Calculated properties

zinc- and silicon-codoped wurtzite GaN, with 16.7% and 16.7% of cation sites occupied, respectively, (0001) film at 0% biaxial strain, one quasi-random Ga32Zn8Si8N48 cell, lowest unconstrained path found for polarization reversal in 48 formula units by GGA-PBEsol (remark: not checked against measurements) -> polarization switching barrier 107.4 meV per formula unit
electron-impact dissociative ionization of gaseous AsCl2(hmds) to neutral AsCl2 and a rearranged hmds⁺ cation, with 2 electrons leaving, hmds: bis(trimethylsilyl)amido by r2SCAN-D4//ωB97X-D3(BJ) (remark: not checked against measurements) -> 0 K thermochemical limit for the reaction 8.72 eV
aminated monoclinic HfO2(001) covered with bridging NH2 (3.8 per nm²) and bridging OH (3.8 per nm²), band of the bend of OH bonded to two Hf (the highest in wavenumber of 3 such; one mode per cell) at the reacting site after the step N-H* + MoO2Cl2 → N-MoO2Cl* + HCl, 1.1 nm² cell by r2SCAN+rVV10 (remark: not checked against measurements; the product may have lower forms) -> absolute IR intensity A per cell (E-field perpendicular to the surface) 0.3 km/mol
surface-bound Al(N(CH3)2)3Cl on Ni2Al3(10-11) with aluminum termination by rev-vdW-DF2 -> shortest bond from adsorbate Al to surface Al 3.15 Å, nearest surface Al distance from adsorbate N 2.08 Å, largest Al-N bond length inside the adsorbate 1.97 Å, largest C-N bond length inside the adsorbate 1.50 Å, length of the Al–Cl bond in the adsorbed state 2.17 Å
a Si dangling bond (backed by two C and one N) with Sb in place of the Si near the interface of nitrided SiO2 on 4H-SiC(11-20), 0.7 Å into the 4H-SiC from interface 2 by HISS (remark: one site in one model; one charge is only metastable; the same calculation in HSE06 missed its lab check) -> position of the 0/-1 charge transition level relative to the valence-band maximum of 4H-SiC 4.42 eV, position of the -1/-2 charge transition level relative to the valence-band maximum of 4H-SiC 4.47 eV
non-crystalline Al2O3 layer over a non-crystalline InGaZnO4 underlayer, Al atom (bonded to 4 O at 1.76 to 1.86 Å and 1 F at 1.91 Å; bonded to the added F; 0.2 Å into the amorphous InGaZnO4 from the interface) at an O vacancy with added F (charge +1; 0.7 Å into the amorphous Al2O3 from the interface) in a stack by r2SCAN ΔSCF on HSE06 geometries (remark: atoms' shifts narrowly missed their lab check; one small model of the interface; includes a wider rearrangement of the stack; the frozen core made Al's shifts 12% off in test molecules; the band offset between the layers probably has the wrong sign) -> ΔEB(Al 2p) referenced to the average line position inside the a-Al2O3 layer without the defect 0.05 eV
amorphous In-Ga-Zn oxide (In:Ga:Zn = 1:1:2), O atom (bonded to 2 In, 1 Ga and 1 Zn; 2.63 Å from the defect) at an O vacancy holding two H (charge +2; as one H on metal and a hydroxyl; the missing O was bonded to 1 In, 1 Ga and 2 Zn; nearest metals Zn at 2.0 Å, Zn at 2.0 Å, In at 2.2 Å, Ga at 2.4 Å and Zn at 3.4 Å) by r²SCAN (remark: such values missed their lab check; a learned potential made the glass) -> oxygen-17 quadrupolar coupling C_Q 2.02 MHz, asymmetry parameter η of the electric field gradient tensor 0.74
beta-Ga2O3, silicon–zinc defect pair (Si_Ga–Zn_Ga), charge +1, at a 4-fold site of Ga, C1 symmetry, local vibrational mode: the 3rd highest of 4, mainly a stretch of O-Si by PBEsol at r2SCAN's lattice (remark: its lab check passed, but had no case like this) -> ω_harm 831 cm⁻¹
monoclinic ZrO2 in No. 14, lanthanum–tantalum defect pair (La_Zr–Ta_Zr), charge -1, spin 1/2, about C1 symmetry, nucleus: Ta with 7 O at 1.99 to 2.25 Å, part of the defect and with the most spin by DD-PBE0 on HSE06 geometries -> spin density integrated over the atom's Voronoi cell 0.625 electrons
H-decorated O vacancy near the interface of amorphous ZrO2 on amorphous Al2O3, 0.1 Å into the amorphous Al2O3 from interface 1 by r²SCAN (remark: one site in one model; a metastable level in HSE06; the glass itself may hold the carrier; the passivant doesn't stay bonded at the defect; a nearby site is lower; a lower state of another sort isn't counted; includes a wider rearrangement of the stack; the same calculation in HSE06 missed its lab check) -> +3/+2 CTL referenced to the VBM of amorphous ZrO2 3.90 eV
amorphous Ga-Zn oxide (Ga:Zn = 1:5), O atom (neighbours Ga at 1.83 Å (which has 4 O), Zn at 1.92 Å (4 O), Zn at 2.01 Å (4 O)), defect-free, quenched sample 5, 1 eV broadening, energy scale calibrated to ZnO's measured peak by r2SCAN with a full core hole (remark: not checked against measurements; a learned potential made the glass) -> X-ray absorption cross-section σ at O K-edge peak 1 of 2 1.22 Mb, X-ray absorption cross-section σ at the 2nd of 2 O K-edge peaks 0.45 Mb
O vacancy in the interfacial region between an amorphous Al2O3 film and the SnO(001) substrate, 6.1 Å into the amorphous Al2O3 from interface 2, at a site bonded to 3 Al, Fermi level at the VBM of SnO, against O2 molecules by HSE06+D3(BJ) (remark: one site in one model; not converged with the cell's size; not checked against measurements) -> E^f (q = 0) 6.17 eV